Computed values

crystal; case; theory; remark; Xe 3d5/2 binding energy shift relative to Xe bonded to 2 F in gas-phase XeF2 [eV]
aminated m-HfO2(001) with 3.8 bridging NH2/nm² and 3.8 bridging OH/nm²; Xe atom (no bond to the surface) of reacted XeF2 (split into Xe (with no bond to the surface) and 2 × F (on Hf)), surface coverage 0.95 nm⁻²; HSE06 ΔSCF on r2SCAN+rVV10 geometries; "not checked against measurements; the surface is metastable, as it has a lower form; other products may be lower"; -4.89
Si(100)-(2×1), with one NH2 and one H on each dimer, and every NH2 on the same side of the row; Xe atom (no bond to the surface) of reacted XeF2 (split into Xe (with no bond to the surface) and 2 × F (on Si)), coverage 0.85 per nm²; HSE06 ΔSCF on r2SCAN+rVV10 geometries; "not checked against measurements; other products may be lower"; -4.73